Calculated properties

Compound	Space group	Case	Functional	Remark	Result
zinc-blende GaP	F$\bar{4}$3m	O$_{P}$-Mg$_{Ga}$ pair, charge -2, Cs symmetry, local vibrational mode: the highest of 4	RPBE at r²SCAN's lattice	-	harmonic vibrational frequency (64-site supercell, single k-point) 514 cm⁻¹
free-standing ZrO$_2$ slab (parent phase: non-polar orthorhombic Pbcn, orientation: (100), cation layers: 6)	-	indexed using lattice constants 5.0 × 5.6 × 5.2 Å, uncoated, variable-cell relaxation in plane, as-cut area basis	one-shot HSE06 on r²SCAN+rVV10 orbitals and geometries	not checked against measurements; the Pbcn crystal isn't quite a minimum; the film left that phase as it relaxed, and what it became depends on the search; the k-mesh can miss a band edge	IP (average of both sides) 8.29 eV; electron affinity χ (two-surface average) 3.16 eV